F-terminated α-quartz SiO<sub>2</sub>(0001) (9.7 F/nm²), etch step (*O)SiF3 + HCl(g) → *OH + SiClF3(g) (HCl breaking the last Si-O back bond; once the site has reacted with 1 HF), 1.44 nm² supercell | HSE06-D3(BJ)//r2SCAN+rVV10 with a ωB97M-V cluster correction (remark: not checked against measurements) | energy change on adsorption of the intact reactant (negative if bound): -0.20 eV | relative energy of the separated products (separated reactants = 0): 0.42 eV | adsorbed product complex energy with respect to the isolated reactants: -0.01 eV | E<sub>des</sub> of the gaseous product: 0.43 eV
Cl-passivated Si(001)-(2×1), reaction SiH4(g) + Cl* → SiH3* + HCl(g) (exchange with a surface group; the two bonds swap partners) at a surface Si atom, surface cell area 2.36 nm² | HSE06-D3(BJ)//r2SCAN+rVV10 (remark: not checked against measurements) | energy of adsorption before reaction, with negative values for bound states: -0.16 eV